Simulation summary

At the SevenNet-0 (machine-learned potential) level, AuCuSn₂ in Pnnm shows a volume per atom of 22 Å³/atom.

At the DFT (LDA) level, ordered In₀.₅Ga₀.₅N in P3m1 (remark: without LO-TO splitting) shows a maximum zone-center phonon frequency (no LO-TO splitting) of 666 cm-1.